formula	case	method	remark	log10 of the reaction probability per collision from the gas (300 °C, if the layer doesn't block it)
surface reaction CH<sub>3</sub>CH<sub>2</sub>OH_ads → CH<sub>2</sub>CH<sub>2</sub>OH_ads + H_ads on Ru(0001) with 2.9 × 10¹⁴ cm⁻² of preadsorbed PF<sub>3</sub>	slab cell with a surface area of 1.02 nm²	harmonic transition-state theory on RPBE//rev-vdW-DF2	any barrier to entering the layer is left out	-12.2
dissociation of adsorbed N<sub>2</sub>O into adsorbed N<sub>2</sub> and O on O-precovered Rh(111) (9.9 O atoms per nm²)	slab cell with a surface area of 1.01 nm²	harmonic transition-state theory on RPBE//rev-vdW-DF2	the barrier may be far too high, as the path may not begin at the reactant's lowest pose; the layer rearranges into a higher form than its reference, and a lower one may exist; the search may have missed a lower arrangement of the layer	-18.7